Crystal & Functional & Remark & Thermochemical onset at 0 K [eV] \\
\hline
dissociative electron ionisation of an isolated ReO₂F molecule into ReO₂⁺, atomic fluorine and 2 outgoing electrons & PBE0-D3(BJ)//ωB97X-D3(BJ) & not checked against measurements; a ground state's spin is unsure & 15.14 \\
electron-induced loss of a singly charged chlorine cation from gas-phase MoClI leaving neutral MoI and 2 free electrons & r2SCAN-D4//ωB97X-D3(BJ) & not checked against measurements & 16.93 \\
electron-induced loss of a singly charged fluorine cation from gas-phase SeO₂F leaving neutral SeO₂ and 2 free electrons & ωB97M-V//ωB97X-D3(BJ) & not checked against measurements & 19.24 \\
dissociative ionization of gaseous FeCl(CO) to FeCl⁺ + CO + 2e⁻ by electron impact & B2GP-PLYP-D3(BJ)//ωB97X-D3(BJ) & not checked against measurements; spin-contaminated & 9.30 \\